When nitrogen substituting for oxygen in monoclinic zirconium(IV) oxide (O site with 3 Zr ligands, mean bond length 2.09 Å, net spin moment 1 μB when the charge is 0 and 0 μB when it is -1, metastable geometry at charge -1) is calculated with DD-r2SCAN (remark: one charge is never the lowest (negative U); such values missed their lab check), the E_rel (q = 0, from the q = -1 geometry) is 1.19 eV, the Huang–Rhys factor in charge state 0, starting from the geometry of charge state -1 is 26, the accepting-mode phonon energy ħΩ for charge state 0, along the 0/-1 configuration coordinate is 40 meV, the E_rel (q = -1, from the q = 0 geometry) is 1.19 eV, the Huang–Rhys factor in charge state -1, starting from the geometry of charge state 0 is 25 and the accepting-mode phonon energy ħΩ for charge state -1, along the 0/-1 configuration coordinate is 42 meV.
When Li on Ga's site next to interstitial Be in wurtzite GaN (P63mc) (net spin 1 μB at charge +1 and 0 μB at charge 0) is calculated with DD-r2SCAN (remark: it has rearranged away from the named sites; the same atoms are lower as another defect; from an extrapolated curve; such values missed their lab check), the E_rel (q = +1, from the q = 0 geometry) is 0.61 eV and the Huang–Rhys factor in charge state +1, starting from the geometry of charge state 0 is 15.
When a pair made of the oxygen vacancy and hydrogen at an interstitial site in monoclinic hafnium(IV) oxide (P21/c) (O site with Hf coordination number 3 and average bond distance 2.08 Å, supercell moment 0 μB for charge +3, 1 μB for charge +2) is calculated with DFT (r2SCAN) (remark: one charge is never the lowest (negative U); the pair isn't bound at some charges; such values missed their lab check), the E_rel (q = +3, from the q = +2 geometry) is 1.20 eV, the Huang–Rhys factor in charge state +3, starting from the geometry of charge state +2 is 41, the accepting-mode phonon energy ħΩ for charge state +3, along the +3/+2 configuration coordinate is 24 meV, the E_rel (q = +2, from the q = +3 geometry) is 1.18 eV, the Huang–Rhys factor in charge state +2, starting from the geometry of charge state +3 is 40 and the accepting-mode phonon energy ħΩ for charge state +2, along the +3/+2 configuration coordinate is 25 meV.
When iron substituting for yttrium in cubic yttrium sesquioxide (Y site with 6 O ligands, mean bond length 2.28 Å, net spin moment 4 μB when the charge is -1 and 3 μB when it is -2, metastable geometry at charge -1) is calculated with DFT (r2SCAN) (remark: such values missed their lab check), the E_rel (q = -1, from the q = -2 geometry) is 1.21 eV, the Huang–Rhys factor in charge state -1, starting from the geometry of charge state -2 is 36, the accepting-mode phonon energy ħΩ for charge state -1, along the -1/-2 configuration coordinate is 29 meV and the accepting-mode phonon energy ħΩ for charge state -2, along the -1/-2 configuration coordinate is 31 meV.
We ran DFT (r2SCAN) on a pair made of carbon substituting for arsenic and the arsenic vacancy in zinc-blende gallium monoarsenide (F-43m) (spin magnetic moments of 1 and 0 μB in charge states +1 and 0, respectively) (remark: one charge is never the lowest (negative U); one charge would lose its carrier to a band; from an extrapolated curve; such values missed their lab check) and found that its E_rel (q = +1, from the q = 0 geometry) is 0.61 eV.
We ran HISS on a pair made of arsenic substituting for silicon and boron substituting for carbon in 4H-carborundum (on the quasi-cubic site of C and the quasi-cubic site of Si, net spin 1 μB at charge +1 and 0 μB at charge 0) (remark: such values missed their lab check) and found that its E_rel (q = +1, from the q = 0 geometry) is 0.38 eV, its Huang–Rhys factor in charge state +1, starting from the geometry of charge state 0 is 5.7, its accepting-mode phonon energy ħΩ for charge state +1, along the +1/0 configuration coordinate is 59 meV, its E_rel (q = 0, from the q = +1 geometry) is 0.49 eV, its Huang–Rhys factor in charge state 0, starting from the geometry of charge state +1 is 6.5 and its accepting-mode phonon energy ħΩ for charge state 0, along the +1/0 configuration coordinate is 69 meV.